DFT results

formula, symmetry, system, method, result
Al2LiNi, "Fm-3m, cubic", 8 GPa, GGA-PBE, density of states N(E) averaged over approximately EF ± 0.2 eV 0.240 states/eV per atom; Fermi velocity averaged over the Fermi surface 9.463 10⁵ m/s
ordered Ca0.5Sr0.5HfO3, "P4/mmm, tetragonal", 5 GPa, optB88-vdW, average volume per atom 13.3 A^3/atom
ordered Cd0.5Zn0.5O, "P3m1, trigonal", -, GGA-PBE, formation energy -1.18 eV per atom
PtSiTi, "F-43m, cubic", uniaxial [001] strain of +1%, RPBE, average volume per atom 17.4 A^3/atom
AgAs2Sn2, "R-3m, rhombohedral", -, GGA-PBEsol, formation energy 0.02 eV per atom
Ti2W5, Fmmm, +0.75% uniaxial strain along [001], GGA-PBEsol, density of states N(E) averaged over approximately EF ± 0.2 eV 0.891 states/eV per atom; E_strain 0.687 meV/atom; σ_uniaxial (tensile > 0) 2.047 GPa
BInSb2, "R3m, rhombohedral", -, PET-OMat-S (machine-learned potential), average volume per atom 25.9 A^3/atom
Pb4Se5Sn, "I4/mmm, tetragonal", "+2% (001) biaxial strain, out-of-plane dimension fixed", RPBE, E_strain 8.308 meV/atom; mean in-plane stress (negative in compression) 1.973 GPa